Computed values

- beta-magnesium molybdate: r2SCAN meta-GGA electronic contribution to the dielectric constant from r2SCAN 3.17
- monoclinic dibismuth tetroxide (BiO2) (C2/c): r2SCAN meta-GGA electronic contribution to the dielectric constant from r2SCAN 6.35
- orthorhombic Cd3SeS2 (Imm2): r2SCAN meta-GGA electronic contribution to the dielectric constant from r2SCAN 5.84
- trigonal magnesium zinc sulfide (MgZn4S5) (P3m1): r2SCAN meta-GGA electronic contribution to the dielectric constant from r2SCAN 5.03
- orthorhombic SrGe2O5 (Cmce): r2SCAN meta-GGA electronic contribution to the dielectric constant from r2SCAN 3.62
- rhombohedral rubidium lithium gallium fluoride (Rb2LiGaF6) (R-3m): r2SCAN meta-GGA electronic contribution to the dielectric constant from r2SCAN 2.14
- monoclinic Lu2O2(O2) (C2/m): r2SCAN meta-GGA electronic contribution to the dielectric constant from r2SCAN 3.97
- orthorhombic calcium bismuth oxide (CaBi4O9) (Cmc2_1): r2SCAN meta-GGA electronic contribution to the dielectric constant from r2SCAN 6.20
- tetragonal Tb2Hf2O5Se2 (I4/mmm): r2SCAN meta-GGA electronic contribution to the dielectric constant from r2SCAN 5.25
- monoclinic Cu2ZnSiSe2S2 (C2): r2SCAN meta-GGA electronic contribution to the dielectric constant from r2SCAN 7.48
- orthorhombic BaZnOSe (Cmcm): r2SCAN meta-GGA electronic contribution to the dielectric constant from r2SCAN 5.18
- monoclinic neodymium scandium chloride (NdScCl3) (C2/m): r2SCAN meta-GGA electronic contribution to the dielectric constant from r2SCAN 7.47